First-principles data

DFT (PBEsol) run on trigonal In-Au-Pd-Sn compound InAuPdSn (#156), (11-20) slab, 6.3-Å-thick slab finished: avg. NN distance rNN = 2.694 Å, geometric slab thickness excluding atomic radii = 4.112 Å, smallest interatomic separation = 2.661 Å
vdW-DF2 run on trigonal Ti-Co-Ni-Al compound TiCoNi2Al2 (#156), (11-20) slab, 4.1-Å-thick slab finished: density of electronic states g(E) within roughly 0.2 eV on either side of the Fermi level = 0.904 states/eV per atom
PBE+D3 run on trigonal ordered In0.25Ga0.75Te0.5Se0.5 (#156), Sn at the Ga position (Sn_Ga) (next to 1 Ga and 3 Se), 1 of 12 replaced finished: calculated energy gap between occupied and unoccupied states = 0.000 eV
DFT (PBEsol) run on ferroelectric LiTaO3 (R3c), (11-20) surface, 10.3 Å film finished: calculated Eg^dir = 3.548 eV; vs observed: bulk LiTaO3 (R3c): smallest direct gap = 4.9 eV (298 K)
DFT (LDA) run on orthorhombic ordered In0.5Al0.5P0.5As0.5 (#25), neutral missing In atom (V_In), 32-atom simulation cell finished: average outward displacement of the defect's nearest neighbors = -0.314 Å, displacement d_max of the most displaced host atom = 0.532 Å
DFT (r2SCAN) run on orthorhombic zirconium platinum germanide (ZrPtGe2) (#31), neutral missing Pt atom (V_Pt), pure-element reservoirs, 32-atom supercell (remark: doubtful: it includes the strain energy of another functional's geometry) finished: energy of formation = 1.55 eV
PET-OMAD-S (machine-learned potential) run on LaTiAl4 (P6/mmm), (11-20) surface, 6.7 Å film finished: E_surf = 1.01 J m-2
MACE-MPA-0 (machine-learned potential) run on tetragonal Ru-Co-Al compound RuCoAl2 (#123) finished: ΔEf = -0.63 eV/atom